- gaseous [(GaI3)2]⁺, doublet, rearranged, cation of: gallium triiodide dimer: ωB97X-D3(BJ) gallium–gallium distance 3.243 Å, Ga-I distance (min.) 2.416 Å
- gaseous [GaF3]2, name: gallium trifluoride dimer: ωB97X-D3(BJ) gallium–gallium distance 2.906 Å, Ga-F distance (min.) 1.727 Å